Computed values

[r2SCAN] cubic Mo (space group Im-3m), Al-Cl pair (Al on Mo's site and Cl on Mo's site), 108-site supercell, 3.07 Å apart, on lattice sites 2.73 Å apart, sharing no host neighbours: d_min(Cl-Mo) = 2.45 Å, Cl off-site displacement = 0.49 Å